Calculated properties

Within HISS, a Si dangling bond back-bonded to three O atoms near the interface of SiO2 on Si0.75Ge0.25(110) strained to Si (4.3 Å into the amorphous SiO2 from interface 2, total charge 0, reaction: Si-H + HF → Si-F + H2) (remark: one path at one site in one model; not checked against measurements) is found to have a forward barrier of 1.82 eV.

Within HISS, a near-interface C dangling bond with three Si neighbours in SiO2 on the polar 4H-SiC surfaces (0.8 Å into the 4H-SiC from interface 2, the C face, (000-1), of 4H-SiC against SiO2, total charge 0, reaction: C• + NH3 → C-NH2 + H) (remark: one path at one site in one model; not checked against measurements) is found to have a forward barrier of 2.07 eV, a reverse barrier of 1.00 eV and a reaction energy (final less initial state) of 1.07 eV.